Calculations on Se-site Mg in free-standing 2H-WSe2 single layer with r²SCAN+rVV10 (remark: not checked against measurements) yield a formation energy when neutral (from hcp Mg and solid Se) of 3.22 eV.